crystal, system, functional, remark, theoretical undoped host band gap [eV]
"MgZnO2:Zr (space group Pmc2₁) with Zr substituting 12.5% of Mg, [Zr_Mg] = 2.6×10²¹ cm⁻³", "ordered alloy, periodic array of neutral dopants, at the undoped r2SCAN lattice, site symmetry m, no spin-orbit coupling", HSE06 on r2SCAN geometries, not checked against measurements, 3.845